First-principles data

| Formula | Space group | System | Theory | Remark | Result |
|---|---|---|---|---|---|
| norsethite BaMgC₂O₆ | R3̄m, rhombohedral | biaxial ε_∥ = +1.5%, (101̄0) plane | PET-OMAD-S (machine-learned potential) | - | E(ε) − E(0) 2.312 meV atom⁻¹; mean in-plane stress (negative in compression) 1.979 GPa |
| tetragonal Mn₆SiSnC₂ | P4/mmm, tetragonal | biaxial ε_∥ = +2.4%, (001) plane | DFT-PBEsol | doubtful | E(ε) − E(0) 20.49 meV atom⁻¹ |
| hexagonal Ta₂Nb₂VMoN₆ | P6̄, hexagonal | under uniaxial strain of +3% in the [0001] direction | PET-OMAD-S (machine-learned potential) | - | E(ε) − E(0) 14.84 meV atom⁻¹; uniaxial stress σ (positive in tension) 14.62 GPa |
| rhombohedral TlFeO₃ | R3̄c, rhombohedral | (101̄0) biaxial strain, ε_∥ = -3%, ε_⊥ = 0 | MACE-MPA-0 (machine-learned potential) | - | E(ε) − E(0) 15.67 meV atom⁻¹; mean in-plane stress (negative in compression) -7.600 GPa |
| tetragonal ZrTiN₂ | P4/mmm, tetragonal | biaxial ε_∥ = -0.5%, (110) plane | SevenNet-l3i5 (machine-learned potential) | - | E(ε) − E(0) 1.030 meV atom⁻¹; mean in-plane stress (negative in compression) -3.009 GPa |
| rhombohedral MgZnO₂ | R3̄m, rhombohedral | -2.25% [0001] uniaxial strain, lateral dimensions fixed | DFT (r2SCAN) | - | E(ε) − E(0) 5.299 meV atom⁻¹; uniaxial stress σ (positive in tension) -7.952 GPa |
| LaYO3 | P3m1 | +1.2% biaxial strain in the (0001) plane | DFT-PBE | - | E(ε) − E(0) 3.134 meV atom⁻¹; mean in-plane stress (negative in compression) 2.840 GPa |
| 4H-germanium | P6₃/mmc, hexagonal | biaxial ε_∥ = +1.5%, (0001) plane | GFN1-xTB (tight binding) | - | E(ε) − E(0) 4.593 meV atom⁻¹; mean in-plane stress (negative in compression) 1.933 GPa |
| L21 MnRu₂Si | - | biaxial ε_∥ = +3%, (001) plane | PET-OMat-S (machine-learned potential) | - | E(ε) − E(0) 25.62 meV atom⁻¹; mean in-plane stress (negative in compression) 10.40 GPa |
| monoclinic ZrO2 | P21/c | +1% uniaxial strain along [010] | DFT-PBE | doubtful: it includes the strain energy of another functional's geometry | E(ε) − E(0) 0.097 meV atom⁻¹ |
| LuZn3PAs2 | P-6m2 | -1% uniaxial strain along [0001] | rev-vdW-DF2 | - | E(ε) − E(0) 1.142 meV atom⁻¹; uniaxial stress σ (positive in tension) -1.460 GPa |
| TaNbC2 | P-6 | +2.4% biaxial strain in the (0001) plane, other dimensions held | PET-MAD-S 1.6 (machine-learned potential) | - | E(ε) − E(0) 25.73 meV atom⁻¹; mean in-plane stress (negative in compression) 13.56 GPa |
| orthorhombic molybdenum(VI) oxide (MoO₃) | Pna2₁, orthorhombic | +1.5% shear deformation between [001] and [010] | PET-MAD-S 1.6 (machine-learned potential) | - | E(ε) − E(0) 0.537 meV atom⁻¹; σ_shear 0.829 GPa |
| trigonal SiGe₃ | P3m1, trigonal | biaxial ε_∥ = -0.75%, (0001) plane | Tersoff (force field) | - | E(ε) − E(0) 1.507 meV atom⁻¹; mean in-plane stress (negative in compression) -1.482 GPa |
| Sn5S4Se | Immm | -1% biaxial strain in the (001) plane | DFT (LDA) | - | E(ε) − E(0) 1.809 meV atom⁻¹; mean in-plane stress (negative in compression) -1.247 GPa |
| orthorhombic hafnium titanate (HfTiO₄) | Pnc2, orthorhombic | (001) biaxial strain, ε_∥ = +2.4%, ε_⊥ = 0 | RPBE | - | E(ε) − E(0) 16.90 meV atom⁻¹; mean in-plane stress (negative in compression) 9.512 GPa |
| orthorhombic GeSi₂O₆ | C222, orthorhombic | +1% [100] uniaxial strain, lateral dimensions fixed | DFT-PBEsol | - | E(ε) − E(0) 0.859 meV atom⁻¹; uniaxial stress σ (positive in tension) 1.876 GPa |
| tetragonal lithium indium oxide | - | biaxial ε_∥ = -3.6%, (001) plane | DFT-PBEsol | - | E(ε) − E(0) 20.57 meV atom⁻¹; mean in-plane stress (negative in compression) -7.964 GPa |
| NaCO2 | P21/c | +0.5% uniaxial strain along [010] | WC | - | E(ε) − E(0) 0.075 meV atom⁻¹; uniaxial stress σ (positive in tension) 0.404 GPa |
| orthorhombic Nb₂AsP | Imm2, orthorhombic | under uniaxial strain of -1% in the [100] direction | MACE-MPA-0 (machine-learned potential) | - | E(ε) − E(0) 1.364 meV atom⁻¹; uniaxial stress σ (positive in tension) -2.668 GPa |
| cubic GeC₇ | P4̄3m, cubic | biaxial ε_∥ = -0.5%, (001) plane | PET-MAD-S 1.6+D3(BJ) (machine-learned potential) | - | E(ε) − E(0) 0.935 meV atom⁻¹; mean in-plane stress (negative in compression) -4.210 GPa |
| NbP | P-6m2 | -2.25% biaxial strain in the (10-10) plane | PET-OMAD-S (machine-learned potential) | - | E(ε) − E(0) 15.94 meV atom⁻¹; mean in-plane stress (negative in compression) -7.235 GPa |
| orthorhombic InAu₃O₂ | Pmma, orthorhombic | under uniaxial strain of +2.25% in the [001] direction | PET-OMat-S (machine-learned potential) | - | E(ε) − E(0) 0.777 meV atom⁻¹; uniaxial stress σ (positive in tension) 0.524 GPa |
| cadmium chloride (CdCl₂) | - | ultrathin sheet, under an in-plane biaxial strain of -1% | PW91 | - | E(ε) − E(0) 1.391 meV atom⁻¹; mean normal membrane stress (tension positive) -0.389 N/m |